Simulation summary

crystal & space group & functional & result \\
\hline
La8As3NSe4 & No. 166 & r2SCAN+rVV10 & V_zz at the As nucleus -0.89 ×10²¹ V/m²; η of the EFG at As 0.91; As NQCC (absolute value) 6.67 MHz; highest-frequency As NQR line 3.77 MHz; V_zz at the N nucleus 0.26 ×10²¹ V/m²; η of the EFG at N 0.00 \\
Rb2Cu2NiCl6 & P-1 & r2SCAN+U+rVV10 & V_zz at the Rb nucleus 1.74 ×10²¹ V/m²; η of the EFG at Rb 0.31; Rb NQCC (absolute value) 5.61 MHz; highest-frequency Rb NQR line 2.85 MHz; V_zz at the Cu nucleus 11.9 ×10²¹ V/m²; η of the EFG at Cu 0.05 \\